| formula | symmetry | system | theory | near-Fermi-level density of states (DOS, window half-width ≈ 0.4 eV) [states/eV per atom] |
|---|---|---|---|---|
| AgCu4Bi | F-43m, cubic | Pd on the Cu site (Pd_Cu), 1 in 16 | MS0 | 0.298 |
| Ca2Pd3Sb4 | I4/mmm, tetragonal | neutral Ca-site vacancy (V_Ca) (12-fold site), 36-atom cell | GGA-PBEsol | 0.462 |
| TaNb14Sn | P4/mmm, tetragonal | - | r²SCAN | 1.092 |
| Ti6TaIn5 | Cmmm, orthorhombic | Sn on the In site (Sn_In) (site 1 of 3), 10% Sn | r2SCAN+SOC | 0.892 |
| NbMoNi2Al4 | P-4m2, tetragonal | neutral Al-site vacancy (V_Al) (next to 4 Al, 4 Nb and 4 Ni), 32-atom cell | r²SCAN | 0.784 |
| Pd2Se3 | R-3c, rhombohedral | - | OFR2 | 0.501 |
| Ti2NbTa2C5 | R-3m, rhombohedral | neutral Ta-site vacancy (V_Ta), 40-atom cell | mBEEF | 0.255 |
| Ag4In5 | C2/m, monoclinic | Ga on the In site (Ga_In) (10-fold site), 1 in 15 | LDA | 0.305 |
| Hf2Au2In | P42/mnm | - | HISS | 0.382 |
| Nb5Ru | Cmmm, orthorhombic | - | LDA | 0.843 |
| Sr3AuIn3Ge2 | P31m | - | r²SCAN | 0.224 |
| Nb2Pt9Au | P4/mmm | neutral Pt vacancy (site 4 of 4), 24-atom cell | MVS | 0.473 |